{"compound": "Pmmn Cu3Al(100) with one adsorbed F atom per cell", "system": "92 Å² surface cell, with the a axis shorter than b", "method": "r2SCAN", "mean length of the Al–F bonds joining the added atoms to the substrate [angstrom]": 1.72}
{"compound": "CsCl-structured RuAl(110) dosed with 8.0 F atoms per nm² at random positions and annealed", "system": "configurational average (2 samples), supercell area A = 101 Å²", "method": "r2SCAN", "mean length of the Al–F bonds joining the added atoms to the substrate [angstrom]": 1.75, "mean length of the Ru–F bonds joining the added atoms to the substrate [angstrom]": 2.29}